Calculated properties

We ran r2SCAN+U on NbV3O8 (Amm2) and found that its net magnetic moment μ is 0.33 μ_B/atom. We ran r2SCAN on PdAu2Ga3 (P-3m1) and found that its net magnetic moment μ is 0.00 μ_B/atom. When Ti4Ir3 (I4/mmm) is calculated with r2SCAN (remark: the magnetic order is undecided), the net magnetic moment μ is 0.10 μ_B/atom. When HfZr2N (Immm) is calculated with r2SCAN, the net magnetic moment μ is 0.00 μ_B/atom.